First-principles data

formula, symmetry, case, functional, remark, specific surface energy [J/m²]
Ag2BaTe2O8, C2, (100)-oriented surface, r2SCAN, perhaps lowered by a distortion, 0.43